Simulation summary

At the DFT (PBEsol) level, a (11-20)-oriented film of LiSn2As2 (t ≈ 8 Å, outermost Sn atoms replaced with Ga) shows a mean nearest-neighbor separation of 2.605 Å, a distance between the outermost atomic planes of 6.344 Å and a nearest-neighbour distance from a substitution site to the rest of the slab of 2.522 Å.
At the DFT (PBEsol) level, the (10-10) surface plane of RhPt (R-3m) (film thickness 5.5 Å) shows a mean nearest-neighbor separation of 2.612 Å, a film thickness (nucleus to nucleus) of 4.535 Å and a smallest interatomic separation of 2.579 Å.
At the DFT (PBEsol) level, the (110) surface plane of MnFeNi (I4mm) (film thickness 5.2 Å) shows a mean nearest-neighbor separation of 2.403 Å, a film thickness (nucleus to nucleus) of 4.065 Å and a smallest interatomic separation of 2.376 Å.
According to DFT (PBEsol), the (010) surface of Cu2GeSe3 (Cc) (17.6 Å film) has a mean nearest-neighbor separation of 2.371 Å, a film thickness (nucleus to nucleus) of 16.21 Å and a smallest interatomic separation of 2.327 Å.
According to DFT (PBEsol), the (100) surface plane of InSb (Imm2) (film thickness 8.4 Å) has a mean nearest-neighbor separation of 3.025 Å, a film thickness (nucleus to nucleus) of 5.903 Å and a smallest interatomic separation of 3.007 Å.
According to DFT (PBE), the (110) surface plane of TiNiCuZn (P4mm) (film thickness 4.3 Å) has a mean nearest-neighbor separation of 2.455 Å, a film thickness (nucleus to nucleus) of 2.634 Å and a smallest interatomic separation of 2.341 Å.
According to DFT (PBE), the (11-20) surface of WC-type ZrS (P-6m2) (5.2 Å film) has a mean nearest-neighbor separation of 2.588 Å, a film thickness (nucleus to nucleus) of 3.703 Å and a smallest interatomic separation of 2.576 Å.
At the DFT (PBEsol) level, the (010) surface plane of ordered Zr0.5Ti0.5Si (P2_1/m) (film thickness 7.4 Å) shows a mean nearest-neighbor separation of 2.495 Å, a film thickness (nucleus to nucleus) of 5.713 Å and a smallest interatomic separation of 2.373 Å.
At the DFT (PBE) level, the (110) surface plane of ordered Hf0.5Zr0.5N (P4/mmm) (film thickness 6.8 Å) shows a mean nearest-neighbor separation of 2.221 Å, a film thickness (nucleus to nucleus) of 4.803 Å and a smallest interatomic separation of 2.143 Å.
According to PBE+D3(BJ), a two-dimensional structure of 4H-SnS2 (2 monolayers) has a mean nearest-neighbor separation of 2.584 Å, a distance between the outermost atomic planes of 8.817 Å and an avg. interlayer spacing of 5.852 Å.
According to rev-vdW-DF2, a two-dimensional structure of SnCdSSe (R3m) (1 layer thick) has a mean nearest-neighbor separation of 2.615 Å, a distance between the outermost atomic planes of 5.026 Å and a cell parameter a of 4.141 Å.
At the DFT (PBEsol) level, the (001) surface plane of bct In (film thickness 13.5 Å) shows a mean nearest-neighbor separation of 3.269 Å and a film thickness (nucleus to nucleus) of 11.32 Å.
According to r2SCAN+D3(BJ), a sheet of Hf3TiS8 (P2/m) (1 layer) has a mean nearest-neighbor separation of 2.483 Å, a distance between the outermost atomic planes of 2.901 Å, a cell parameter a of 6.190 Å and a length of lattice vector b of 7.162 Å.
At the DFT (PBEsol) level, the (0001) surface plane of Fe3Sn (P6_3/mmc) (film thickness 6.4 Å) shows a mean nearest-neighbor separation of 2.493 Å, a film thickness (nucleus to nucleus) of 4.825 Å and a smallest interatomic separation of 2.399 Å.
At the DFT (PBE) level, the (100) surface of Ni2GaBi (Pmn21) (8.1 Å film) shows a mean nearest-neighbor separation of 2.489 Å, a film thickness (nucleus to nucleus) of 6.354 Å and a smallest interatomic separation of 2.400 Å.
According to DFT (PBE), the (11-20) surface plane of TiVC2 (R-3m) (film thickness 9.0 Å) has a mean nearest-neighbor separation of 2.021 Å, a film thickness (nucleus to nucleus) of 7.505 Å and a smallest interatomic separation of 1.918 Å.
At the DFT (PBEsol) level, the (001) surface plane of MoPt2 (Immm) (film thickness 8.3 Å) shows a mean nearest-neighbor separation of 2.687 Å, a film thickness (nucleus to nucleus) of 6.703 Å and a smallest interatomic separation of 2.666 Å.
At the DFT (PBE) level, the (11-20) surface plane of LiGeSi (R3m) (film thickness 7.7 Å) shows a mean nearest-neighbor separation of 2.469 Å, a film thickness (nucleus to nucleus) of 6.513 Å and a smallest interatomic separation of 2.381 Å.
According to DFT (PBEsol), the (10-10) surface of PbCdS2 (R-3m) (6.9 Å film) has a mean nearest-neighbor separation of 2.577 Å, a film thickness (nucleus to nucleus) of 6.549 Å and a smallest interatomic separation of 2.473 Å.
According to DFT-LDA, the (11-20) surface of Ge2SiC (R3m) (3.5 Å film) has a mean nearest-neighbor separation of 1.978 Å, a film thickness (nucleus to nucleus) of 2.812 Å and a smallest interatomic separation of 1.843 Å.
At the r2SCAN meta-GGA level, the (001) surface plane of Ta2NbSi6 (C222) (film thickness 13.1 Å) shows a mean nearest-neighbor separation of 2.580 Å, a film thickness (nucleus to nucleus) of 11.13 Å and a smallest interatomic separation of 2.529 Å.
According to DFT (PBEsol), the (010) surface plane of Ge3SSeTe (Cm) (film thickness 7.9 Å) has a mean nearest-neighbor separation of 2.547 Å, a film thickness (nucleus to nucleus) of 6.391 Å and a smallest interatomic separation of 2.432 Å.
At the DFT (PBEsol) level, the (11-20) surface plane of CoZnAsBr (R3m) (film thickness 3.5 Å) shows a mean nearest-neighbor separation of 2.338 Å, a film thickness (nucleus to nucleus) of 2.370 Å and a smallest interatomic separation of 2.273 Å.
According to DFT (PBE), a (001)-oriented film of W2MoSi6 (~10 Å thick ({100} of the parent tetragonal lattice), outermost W replaced by Hf) has a mean nearest-neighbor separation of 2.565 Å, a distance between the outermost atomic planes of 8.438 Å and a nearest-neighbour distance from a substitution site to the rest of the slab of 2.739 Å.
At the PBE+D3(BJ) level, a two-dimensional structure of CuI (P3m1) (1 layer thick) shows a mean nearest-neighbor separation of 2.592 Å, a distance between the outermost atomic planes of 3.857 Å and a cell parameter a of 4.081 Å.
According to rev-vdW-DF2, a sheet of Ge2SSe (Pmc21) (1 layer) has a mean nearest-neighbor separation of 2.468 Å, a distance between the outermost atomic planes of 2.503 Å, a cell parameter a of 3.830 Å and a length of lattice vector b of 4.288 Å.
At the rev-vdW-DF2 level, a sheet of Sn2Ge6S3Se5 (Pm) (1 layer) shows a mean nearest-neighbor separation of 2.533 Å, a distance between the outermost atomic planes of 8.264 Å, a cell parameter a of 3.930 Å and a length of lattice vector b of 8.632 Å.
At the DFT (PBE) level, the (11-20) surface plane of SrZn2Sb2 (P-3m1) (film thickness 6.8 Å) shows a mean nearest-neighbor separation of 2.807 Å, a film thickness (nucleus to nucleus) of 4.935 Å and a smallest interatomic separation of 2.666 Å.
According to DFT (PBE), the (11-20) surface plane of PdPtSbI (P3m1) (film thickness 8.5 Å) has a mean nearest-neighbor separation of 2.699 Å, a film thickness (nucleus to nucleus) of 6.930 Å and a smallest interatomic separation of 2.604 Å.
At the DFT (PBEsol) level, the (100) surface plane of HfNi2Si2 (I4/mmm) (film thickness 5.6 Å) shows a mean nearest-neighbor separation of 2.322 Å, a film thickness (nucleus to nucleus) of 4.146 Å and a smallest interatomic separation of 2.176 Å.
At the DFT (PBE) level, a (10-10) film of ZnO (about 11 Å thick, with Mg for the outermost Zn) shows a mean nearest-neighbor separation of 1.949 Å, a distance between the outermost atomic planes of 9.401 Å and a nearest-neighbour distance from a substitution site to the rest of the slab of 1.895 Å.
According to DFT (PBEsol), the (100) surface of MgSiO3 (C2/m) (10.3 Å film) has a mean nearest-neighbor separation of 1.773 Å, a film thickness (nucleus to nucleus) of 9.223 Å and a smallest interatomic separation of 1.623 Å.